Simulation summary

Task: estimate the LAK on r2SCAN geometries result for a Zn atom (bonded to 5 O; 3.33 Å from the defect) at an O vacancy holding one H (charge -1; as H on metal; the missing O was bonded to 1 In, 1 Ga and 2 Zn; nearest metals In at 1.9 Å, Ga at 1.9 Å, Zn at 2.4 Å, Zn at 2.4 Å and Zn at 3.4 Å) in amorphous 2:1:3 indium-gallium-zinc oxide (remark: such values missed their lab check; a learned potential made the glass; it may ionize in a larger cell; metals trap two of the electrons, and in HSE06 such forms are almost never as stable as charge +1).
Answer: ⁶⁷Zn NQCC (C_Q) 36.5 MHz

Task: estimate the r²SCAN result for a Zn atom (bonded to 4 O; 2.76 Å from the defect) at interstitial H (charge +1; as a hydroxyl; nearest metals In at 2.6 Å, In at 2.7 Å, Zn at 2.7 Å, Zn at 2.8 Å and Zn at 3.0 Å) in amorphous 2:1:2 indium-gallium-zinc oxide (remark: such values missed their lab check; a learned potential made the glass).
Answer: ⁶⁷Zn NQCC (C_Q) -23.2 MHz and quadrupole asymmetry parameter η 0.58

Task: estimate the LAK on r2SCAN geometries result for a Zn atom (bonded to 4 O; 2.98 Å from the defect) at interstitial H (charge -1; as a hydroxyl; nearest metals Ga at 2.6 Å, In at 2.7 Å, In at 2.7 Å, In at 2.9 Å and Zn at 3.0 Å) in reduced-density amorphous InGaZnO4 (ρ = 5.24 g cm⁻³) (remark: such values missed their lab check; a learned potential made the glass; metals trap two of the electrons, and in HSE06 such forms are almost never as stable as charge +1; includes a lasting rearrangement of the glass).
Answer: ⁶⁷Zn NQCC (C_Q) -28.6 MHz

Task: estimate the r2SCAN with semicore states result for a Zn atom (bonded to 5 O at 2.03 to 2.09 Å) in amorphous In-Ga-Zn oxide (In:Ga:Zn = 1:1:2) (defect-free, quenched sample 2) (remark: such values missed their lab check; a learned potential made the glass).
Answer: ⁶⁷Zn NQCC (C_Q) 18.2 MHz

Q: What does LAK on r2SCAN geometries give for a Zn atom (bonded to 4 O; 2.45 Å from the defect) at interstitial H (charge +1; as a hydroxyl; nearest metals Zn at 2.4 Å, Ga at 2.5 Å, Zn at 2.7 Å, Zn at 2.7 Å and Zn at 2.7 Å) in amorphous 1:1:4 indium-gallium-zinc oxide (remark: such values missed their lab check; a learned potential made the glass; includes a lasting rearrangement of the glass; the sign means little, as η is near 1)?
A: The ⁶⁷Zn NQCC (C_Q) is -16.3 MHz.

Task: estimate the HSE06 on r2SCAN geometries result for a Zn atom (bonded to 4 O; 3.89 Å from the defect) at an O vacancy holding two H (charge +2; as one H on metal and a hydroxyl; the missing O was bonded to 1 Ga and 3 Zn; nearest metals Ga at 1.7 Å, Zn at 2.0 Å, Zn at 2.1 Å, Zn at 2.4 Å and Ga at 3.3 Å) in amorphous 1:3:6 indium-gallium-zinc oxide (remark: such values missed their lab check; a learned potential made the glass; includes a lasting rearrangement of the glass; the sign means little, as η is near 1).
Answer: ⁶⁷Zn NQCC (C_Q) -20.2 MHz

Task: estimate the LAK on r2SCAN geometries result for a Zn atom (bonded to 5 O; to 4 O without the defect; 3.95 Å from the defect) at an O vacancy holding two H (charge 0; as two H on metals; the missing O was bonded to 1 In, 2 Ga and 1 Zn; nearest metals Zn at 1.9 Å, Ga at 2.0 Å, In at 2.2 Å, Ga at 3.0 Å and Ga at 3.2 Å) in amorphous In-Ga-Zn oxide (In:Ga:Zn = 1:2:1) (remark: such values missed their lab check; a learned potential made the glass; includes a lasting rearrangement of the glass).
Answer: ⁶⁷Zn NQCC (C_Q) -20.1 MHz

Q: What does HSE06 on r2SCAN geometries give for a Zn atom (bonded to 4 O at 1.92 to 2.11 Å) in amorphous 4:2:3 indium-gallium-zinc oxide (no defects, quench #6) (remark: such values missed their lab check; a learned potential made the glass)?
A: The ⁶⁷Zn NQCC (C_Q) is 52.0 MHz.